According to r2SCAN ΔSCF, the Si–Sc complex (Si_Hf–Sc_Hf) in ZrHfO4 [Pc, monoclinic] (polar orthorhombic phase, Hf and Zr in alternate (001) planes, charge -1, atom: Sc with 6 O at 2.06 to 2.23 Å, part of the defect) (remark: such values missed their lab check, which had only other elements) has a Sc 2p core-level shift with respect to Sc_Hf in the -1 charge state of -0.13 eV, an initial-state term of ΔEB(Sc 2p) (reference: Sc on the Hf site, defect charge -1) of -0.17 eV and a final-state screening term in ΔEB(Sc 2p) relative to Sc_Hf(q = -1) of 0.04 eV.